Calculated properties

HfTeSe2S2 in P-1 / DFT-LDA / hole eff. mass (directional harmonic avg.) 0.144 m0
potassium iridium oxide KIrO2 in P63/mmc, hexagonal / WC / hole eff. mass (directional harmonic avg.) 2.429 m0
SrCdOTe in Cmc21 / DFT (PBEsol) / hole eff. mass (directional harmonic avg.) 0.326 m0 / GH 17.60 GPa / Young's modulus (Voigt–Reuss–Hill average) 46.67 GPa / frequency of the highest optical mode at Γ in the computed cell 436.9 cm^-1 / νH 0.326 / polycrystalline longitudinal elastic wave velocity vl 3.502 km s⁻¹
magnesium cadmium zinc telluride Mg3CdZn4Te8 in P3m1, trigonal / DFT (PBEsol) / hole eff. mass (directional harmonic avg.) 0.321 m0 / GH 16.28 GPa / Young's modulus (Voigt–Reuss–Hill average) 43.31 GPa / C11 65.68 GPa / C12 32.24 GPa